DFT results

Calculations on the gas-phase release of a singly charged oxygen cation from IrO2F⁺ to form IrOF with ωB97M-V//ωB97X-D3(BJ) (remark: not checked against measurements) yield a dissociation energy D_0 of 6.92 eV.